Computed values

Crystal; Symmetry; System; Method; Remark; O 1s BE shift referenced to the mean over O sites in the pristine host [eV]
InGaZnO4; P2/m; Ga and Zn ordered in rows, atom: O with 2 Ga at 1.88 to 2.15 Å and 2 Zn at 1.97 to 1.98 Å; r2SCAN ΔSCF; such values missed their lab check; 0.07